rev-vdW-DF2 predicts that the surface reaction CCHCHCCCHC_ads → CHCHCCCHC_ads + C_ads over Ir(211) has a C···C distance in the TS, breaking bond of 1.98 angstrom, an absolute value of the transition-state imaginary frequency, frozen slab of 340 cm-1, a net Bader charge on the adsorbate in the activated complex of -1.17 e and a zero-point energy correction to the forward activation energy of -0.09 eV. rev-vdW-DF2 gives CHCN* dissociation into CH* and CN* on Co(0001) a C···C distance in the TS, breaking bond of 2.24 angstrom, an absolute value of the transition-state imaginary frequency, frozen slab of 156 cm-1, a net Bader charge on the adsorbate in the activated complex of -1.30 e and a zero-point energy correction to the forward activation energy of -0.03 eV. rev-vdW-DF2 predicts that scission of a ring bond in cyclo[CCH(O)CHCHCH]*, yielding CCHCHCHCHO*, on Rh(211) has a C···C distance in the TS, breaking bond of 1.91 angstrom, an absolute value of the transition-state imaginary frequency, frozen slab of 524 cm-1, a net Bader charge on the adsorbate in the activated complex of -0.76 e and a zero-point energy correction to the forward activation energy of -0.10 eV. rev-vdW-DF2 gives *CCN → *CN + *C on RhSi(011) (MnP type, Si-terminated, cell axes b < a < c) a C···C distance in the TS, breaking bond of 2.12 angstrom, an absolute value of the transition-state imaginary frequency, frozen slab of 275 cm-1, a net Bader charge on the adsorbate in the activated complex of -1.75 e and a zero-point energy correction to the forward activation energy of -0.06 eV. rev-vdW-DF2 predicts that the surface reaction CCHO_ads → HCO_ads + C_ads over Ru(0001) has a C···C distance in the TS, breaking bond of 1.95 angstrom, an absolute value of the transition-state imaginary frequency, frozen slab of 311 cm-1, a net Bader charge on the adsorbate in the activated complex of -0.91 e and a zero-point energy correction to the forward activation energy of -0.04 eV. rev-vdW-DF2 predicts that the reaction (Cp)* → CHCHCHCHCH* on Si-terminated hexagonal MoSi2(10-11) has a C···C distance in the TS, breaking bond of 2.07 angstrom, an absolute value of the transition-state imaginary frequency, frozen slab of 361 cm-1, a net Bader charge on the adsorbate in the activated complex of -1.90 e and a zero-point energy correction to the forward activation energy of -0.07 eV. rev-vdW-DF2 gives the reaction CCHCHCHCHC* → CHCHCHC* + CHC* on Ru/Si-terminated CsCl-type RuSi(110) a C···C distance in the TS, breaking bond of 2.25 angstrom, an absolute value of the transition-state imaginary frequency, frozen slab of 289 cm-1, a net Bader charge on the adsorbate in the activated complex of -2.70 e and a zero-point energy correction to the forward activation energy of -0.10 eV. rev-vdW-DF2 gives the dissociation of adsorbed CHC(C)CHCHC into adsorbed CHCHC and CHCC on the Si-terminated NiSi2(111) surface (remark: the surface itself rearranges) a C···C distance in the TS, breaking bond of 2.16 angstrom, an absolute value of the transition-state imaginary frequency, frozen slab of 361 cm-1, a net Bader charge on the adsorbate in the activated complex of -3.75 e and a zero-point energy correction to the forward activation energy of -0.08 eV.